First-principles data

amorphous In-Ga-Zn oxide (In:Ga:Zn = 2:3:1), O atom (neighbours Ga at 1.83 Å (which has 4 O), Ga at 1.84 Å (3 O), Zn at 1.96 Å (4 O); 2.39 Å from the defect) at an O vacancy (charge +1; the missing O was bonded to 2 In and 1 Ga; nearest metals Ga at 1.6 Å, In at 2.5 Å, In at 2.6 Å, Zn at 2.9 Å and Ga at 2.9 Å)
functional: LAK on r²SCAN geometries
remark: a learned potential made the glass; this form is never the stable one in HSE06
net s spin on the atom (in its PAW sphere): 0.010 electrons
net p spin on the atom (in its PAW sphere): 0.047 electrons

amorphous 3:1:2 indium-gallium-zinc oxide, O atom (neighbours Ga at 1.88 Å (which has 4 O), Zn at 1.96 Å (4 O), In at 2.22 Å (6 O), In at 2.33 Å (5 O); 4.13 Å from the defect) at an O vacancy holding one H (charge 0; as H on metal; the missing O was bonded to 2 In, 1 Ga and 1 Zn; nearest metals Zn at 1.9 Å, Ga at 2.0 Å, In at 2.1 Å, In at 2.2 Å and Ga at 3.7 Å)
functional: HSE06 on r²SCAN geometries
remark: a learned potential made the glass; it may ionize in a larger cell; this form is never the stable one in HSE06
net s spin on the atom (in its PAW sphere): 0.006 electrons
net p spin on the atom (in its PAW sphere): 0.034 electrons